Simulation summary

crystal & case & functional & remark & Co Hirshfeld charge (product) [e] \\
\hline
gas-phase oxidative addition CoCp(CO) + NH3 → CoH(NH2)Cp(CO) & - & ωB97X-D3(BJ) & - & 0.09 \\
the gas-phase oxidative addition CoCl2 + SiH4 → CoH(SiH3)Cl2 & - & ωB97X-D3(BJ) & a species has a lower, rearranged form; a species is a high-lying sextet, not what would really form & 0.30 \\
the gas-phase oxidative addition Co(CH2CHCH2)(CO)2 + HCl → CoH(CH2CHCH2)Cl(CO)2 & - & ωB97X-D3(BJ) & a species has a lower, rearranged form; the path may end in a higher isomer of the product & 0.04 \\
the gas-phase reaction CoCp(CO) + SiH(OSiH3)3 → CoH(Si(OSiH3)3)Cp(CO) & second reactant: a molecular model of a hydride; surface modeled: silica & ωB97X-D3(BJ) & the bond is only partly broken in the product & -0.02 \\